With PBEsol, we obtain for tetragonal AlSi2Tc2 (space group I4/mmm) a computed VBM–CBM gap of 0.00 eV. Calculations on cubic CaIn6Mg (space group Fm-3m) (wavelength: 532, thickness: 10) with PBEsol, for the best-conducting or the mean polarisation yield an energy of the first plasmon for the polarisation of highest conductivity or averaged over polarisations of 11.17 eV. Calculations on triclinic HgI6Pb2 (space group P-1) with r2SCAN+rVV10 yield a net magnetization of 0.00 Bohr magnetons per atom. Calculations on C2HN3 (space group Cmc21) with HSE06 yield a computed minimum direct band gap of 6.44 eV. Calculations on hexagonal ordered Ge0.5Si0.5 (space group P63mc) with DD-r2SCANH with spin-orbit coupling yield a computed VBM–CBM gap of 0.99 eV. Measurements on Ge0.5Si0.5 (alloy, amorphous) find an optical gap of 1.43 eV (film, hydrogenated a-Si,Ge:H, about 50 at.% Ge, magnetron sputtered, Tauc plot). Calculations on monoclinic PtSSi (space group P21/c) with r2SCAN yield a cell volume per atom of 16.8 Å³/atom. With PBE, we obtain for cubic BeIr2Li (space group Fm-3m) a smallest unscreened plasma frequency for any polarisation direction of 10.05 eV, a largest principal plasma frequency of 10.05 eV, an RMS Fermi velocity v_F,rms of 7.32 10⁵ m/s, a ρλ product of 3.9 10⁻¹⁶ Ω m², a ρλ figure of merit along the optimum axis of 3.9 10⁻¹⁶ Ω m² and a resistivity–mean free path product along the least favorable axis of 3.9 10⁻¹⁶ Ω m². With r2SCAN, we obtain for rhombohedral P4Si2Ta (space group R3m) a density ρ of 4.32 g/cm^3, an energy relative to competing phases of 58 meV atom⁻¹, a cohesive energy of 4.77 eV per atom and a Fermi-level density of states of 0.29 per eV per atom. Calculations on Heusler Rh2SnZr with PBE yield a net magnetization of 0.00 Bohr magnetons per atom. Calculations on orthorhombic PtSr2 (space group Pnma) with r2SCAN, for the best-conducting or the mean polarisation yield an energy of the first plasmon for the polarisation of highest conductivity or averaged over polarisations of 7.78 eV. With LDA, we obtain for cubic NbTe (space group Fm-3m) a cell volume per atom of 21.8 Å³/atom. With r2SCAN, we obtain for perovskite HoO3Sc a bulk modulus of 182 GPa.